Q: What does PBE+D3(BJ) give for Cs3SbAsBr9 in P3m1, #156 (on the lattice of Cs3SbAsI9)?
A: The effective mass of electrons is 0.59 m_0.

Task: estimate the RPBE result for ordered Na0.5Li0.5S in P63/mmc, #194 (+1.6% uniaxial strain along [1-100]) (remark: doubtful: the differences between the cells may be largely numerical noise or rounding).
Answer: effective mass of electrons 0.45 m_0

Q: What does LDA give for monoclinic ZrO2 (+2% uniaxial strain along [001], other dimensions held)?
A: The effective mass of electrons is 1.47 m_0.

Task: estimate the GGA-PBEsol result for Al2GaAs3 in P3m1, #156 (+1.6% uniaxial strain along [1-100], other dimensions held).
Answer: effective mass of electrons 0.07 m_0